Q: What does r²SCAN give for Mg3 N4 Sn1 Sr1 (Cm)?
A: The theoretical widest gap in the density of states around EF is 1.400 eV and the theoretical gap between the highest occupied and lowest unoccupied levels is 1.400 eV.

Task: estimate the CAM-B3LYP result for Ca1 O4 W1 (I41/amd).
Answer: theoretical widest gap in the density of states around EF 9.283 eV and theoretical gap between the highest occupied and lowest unoccupied levels 9.283 eV

Task: estimate the HSE result for Cd replacing Zn in As3 Sb1 Sn2 Zn2 (C2) (1-in-8 replacement).
Answer: theoretical widest gap in the density of states around EF 0.436 eV and theoretical gap between the highest occupied and lowest unoccupied levels 0.436 eV

Task: estimate the GW (G₀W₀@r2SCAN) result for Se substituting for S (site 2 of 3) in La3AgSnS7 (P63) (1 in 14).
Answer: theoretical widest gap in the density of states around EF 3.449 eV and theoretical gap between the highest occupied and lowest unoccupied levels 3.449 eV

Task: estimate the optB88-vdW result for a neutral vacancy on the La sublattice in H4 La2 Te1 (R-3m) (49 atoms/cell).
Answer: theoretical widest gap in the density of states around EF 1.937 eV and theoretical gap between the highest occupied and lowest unoccupied levels 0.000 eV

Task: estimate the HSE result for a neutral vacancy on the Sn sublattice in C2 Ge2 Si3 Sn1 (C2) (32 atoms/cell) (remark: doubtful: a missing or small moment may come from starting with too little spin, or none).
Answer: theoretical widest gap in the density of states around EF 0.398 eV and theoretical gap between the highest occupied and lowest unoccupied levels 0.000 eV

Q: What does HISS give for S substituting for Te in a sheet of Zr3Se4Te2 (25% S)?
A: The theoretical widest gap in the density of states around EF is 1.002 eV and the theoretical gap between the highest occupied and lowest unoccupied levels is 1.002 eV.

Task: estimate the HLE17 result for S substituting for Se in stannite Cu2CdSnSe4 (I-42m) (1 in 16).
Answer: theoretical widest gap in the density of states around EF 1.052 eV and theoretical gap between the highest occupied and lowest unoccupied levels 0.301 eV
As measured, undoped Cu2CdSnSe4 (stannite, I-42m) has a band gap of 0.94 eV (direct).

Q: What does RS-DDH give for P substituting for O (site 6 of 7) in Zn2SeMoO7 (P21) (1 in 28)?
A: The theoretical widest gap in the density of states around EF is 3.108 eV, the theoretical gap between the highest occupied and lowest unoccupied levels is 3.108 eV, the cell spin magnetic moment is 1 Bohr magnetons and the maximum site-projected spin moment is 0.455 Bohr magnetons.

Task: estimate the HSE result for Cl substituting for F in Cs4HF3 (Pm-3m) (1 in 12).
Answer: theoretical widest gap in the density of states around EF 3.997 eV and theoretical gap between the highest occupied and lowest unoccupied levels 3.997 eV

Task: estimate the HSE result for N replacing O (4-fold site) in Bi1 Na1 O6 Zr2 (R3) (1-in-18 replacement).
Answer: theoretical widest gap in the density of states around EF 2.209 eV, theoretical gap between the highest occupied and lowest unoccupied levels 2.209 eV, cell spin magnetic moment 1 Bohr magnetons and maximum site-projected spin moment 0.759 Bohr magnetons

Q: What does HSE give for a neutral vacancy on the At sublattice (site 1 of 4) in At3 Cd1 (C2) (32 atoms/cell) (remark: doubtful)?
A: The theoretical widest gap in the density of states around EF is 0.966 eV.

Task: estimate the HSE result for TiV3O8 (Pm) (remark: doubtful).
Answer: theoretical widest gap in the density of states around EF 2.257 eV

Q: What does HSE give for neutral Cu in an interstitial position in Cd1 Mg1 O7 Zn5 (R3m) (42 atoms/cell)?
A: The theoretical widest gap in the density of states around EF is 0.926 eV and the theoretical gap between the highest occupied and lowest unoccupied levels is 0.000 eV.

Task: estimate the HSE result for a neutral vacancy on the Ga sublattice (site 4 of 7) in As3 Ga7 N2 P2 (P1) (28 atoms/cell).
Answer: theoretical widest gap in the density of states around EF 0.627 eV and theoretical gap between the highest occupied and lowest unoccupied levels 0.000 eV

Q: What does DD-PBE0 give for Sb replacing S in Mo1 S1 Se3 W1 (Pmm2) (1-in-8 replacement) (remark: doubtful: the k-mesh, or the interpolation on it, may be too coarse)?
A: The theoretical widest gap in the density of states around EF is 0.851 eV, the cell spin magnetic moment is 1 Bohr magnetons and the maximum site-projected spin moment is 0.103 Bohr magnetons.